Calculated properties

silicon–hydrogen bond cleavage by the HF2⁻ ion in water for silicon modeled as a Si(SiH3)3-H cluster, no further explicit waters, etchant at 1 mol/L, associative path by PBE0-D3(BJ)/SMD//B3LYP-D4 (remark: this method missed its lab check; with so few waters the barrier may be far off) -> effective activation Gibbs energy at 25 °C (maximum rise above the lowest preceding minimum, reactants included) 80.6 kJ mol⁻¹, per-bond log10 TST rate (rate in s⁻¹) for 1 M etchant at T = 25 °C -1.3
InP (indium phosphide), antisite In on the P sublattice (In_P), 0 charge state, spin-1, near-C_3v symmetry by HSE06 -> total spin-up minus spin-down population of the In atoms 1.29 electrons, total spin-up minus spin-down population of the P atoms 0.71 electrons
amorphous ZrO2 on amorphous Al2O3, O atom (bonded to 3 Al at 1.78 to 1.95 Å; 2.8 Å from the defect's centre; 2.8 Å into the amorphous Al2O3 from the interface) at an O vacancy (charge 0; 4.2 Å into the amorphous Al2O3 from the interface) in a stack by r²SCAN ΔSCF on HSE06 geometries (remark: atoms' shifts narrowly missed their lab check; one small model of the interface; includes this model's interface dipole) -> O 1s binding energy shift relative to the average inside the defect-free amorphous ZrO2 0.87 eV
a (110) superlattice of rock-salt MgO and ZnO, 3 and 1 cation planes in turn, stress-free by PBEsol (remark: not checked against measurements) -> E − [0.75 E(rs-MgO) + 0.25 E(wz-ZnO)] 46.7 meV per formula unit
Al7BN8 in Cm, #8, Mo at an interstitial site (Mo_i), chemically ordered alloy by r2SCAN (remark: the spin is unsure; a lower state may be missing) -> number of singly occupied orbitals in the -2 charge state 2, number of singly occupied orbitals in the -3 charge state 3, on-site magnetic moment of Mo in the +5 charge state, integrated over the PAW sphere 0.77 Bohr magnetons, on-site magnetic moment of Mo in the +3 charge state, integrated over the PAW sphere 0.67 Bohr magnetons, on-site magnetic moment of Mo in the +2 charge state, integrated over the PAW sphere 1.25 Bohr magnetons, on-site magnetic moment of Mo in the +1 charge state, integrated over the PAW sphere 0.63 Bohr magnetons
a-HfAl2O5, reaction Al-O + H2 → Al-H + H-O of one molecule with one Al-O bond, reacting bond 1.73 Å, picked for a low product, attacked Al CN(O) = 4, leaving O CN(Al) = 3, angles to the bond 116°/125°, in the product by r²SCAN+rVV10 (remark: a learned potential made the glass; other bonds change too; the attacked bond doesn't fully break) -> Al(attacked)–O(leaving) distance 1.82 Å, d(Al–H) between the attacked atom and the attacking atom from the molecule 1.70 Å, distance between the attacking H of the molecule and the transferred H 2.47 Å, distance between the leaving O and the transferred H 0.98 Å
gaseous Ge(CH2tBu)Cl3, name: trichloro(neopentyl)germane by G0W0@ωB97X-D3(BJ)//ωB97X-D3(BJ) (remark: not checked against measurements) -> ionisation energy of occupied level 16, counted from the highest, degenerate levels grouped 22.7 eV, ionisation energy of occupied level 17, counted from the highest, degenerate levels grouped 24.8 eV, ionisation energy of occupied level 18, counted from the highest, degenerate levels grouped 26.1 eV, ionisation energy of occupied level 19, counted from the highest, degenerate levels grouped 26.3 eV
clean Ti(0001), ordered monolayer of the thiol C10H5F17S (R-SH → RS* + ½ H2, R = 1H,1H,2H,2H-perfluorodecyl), 3.37 × 10¹⁴ molecules/cm², 1 per cell by r²SCAN+rVV10 on rev-vdW-DF2 geometries (remark: this kind of calculation missed its lab check; r2SCAN+rVV10's magnetism here may be an artefact; such changes were mostly too negative; without spin, though the layer may be magnetic) -> WF shift vs. uncoated substrate -1.73 eV
fluorinated (-111) face of monoclinic-phase HfO2 carrying 18.3 fluorine atoms per square nanometer, surface Hf atom (bonded to 3 O and 4 F, and to O of the adsorbate; 2.2 Å below the adsorbate-free surface's top heavy atom) beside intact adsorbed W(CO)6, coverage 0.76 × 10¹⁴ cm⁻² by PBEsol ΔSCF on r²SCAN+rVV10 geometries (remark: its lab check passed, but had no case like this; the surface is metastable, as it has a lower form; a bond of the surface opens; less sure, as electrons probably drifted into a level that the hole pulls down; less sure for a transition metal in a compound) -> EB(Hf 4f7/2) − EB(substrate Hf 4f7/2) 0.92 eV
amorphous phase of In-Ga-Zn-O with 1:3:6 cation stoichiometry, O atom (bonded to 1 Ga and 3 Zn; 3.09 Å from the defect) at an O vacancy (charge +2; the missing O was bonded to 4 Zn; nearest metals Zn at 2.1 Å, Zn at 2.6 Å, Zn at 2.8 Å, Zn at 2.9 Å and Ga at 3.5 Å) by HSE06 on r²SCAN geometries (remark: such values missed their lab check; a learned potential made the glass) -> ¹⁷O quadrupole coupling C_Q (eQV_zz/h) 4.14 MHz
thermal ALD of iridium films on Ir(100) from Ir(CH2CHCH2)(CO)3, with H2O as the second reactant, doses: 10 Pa for 2 s then 100 Pa for 10 s, with 5 s purges by a mean-field microkinetic model on RPBE//rev-vdW-DF2 (worse than guessing on published processes) (remark: this model missed its lab check; the precursor already loosens a ligand as it lands; the model has no sink for the precursor's carbon, so any that stays limits growth; self-limited growth) -> net Ir GPC at 300 °C 4.2 atoms/nm², net Ir GPC at 400 °C 3.8 atoms/nm²
AlN (aluminum nitride), substitutional C impurity at the N site paired with a substitutional Hf impurity at the Al site (C_N–Hf_Al), charge +1, spin 1/2, about C3v symmetry, nucleus: Al with 3 N at 1.87 to 1.89 Å and 1 C at 1.97 Å, 1.97 Å from the atom with the most spin, mean of 3 alike by HSE06 (remark: the isotropic part lacks core polarization) -> aluminum-27 A-tensor principal value closest to zero -19.9 MHz, ²⁷Al principal hyperfine constant Aii (middle in magnitude) -24.9 MHz, principal ²⁷Al hyperfine coupling of largest magnitude -25.9 MHz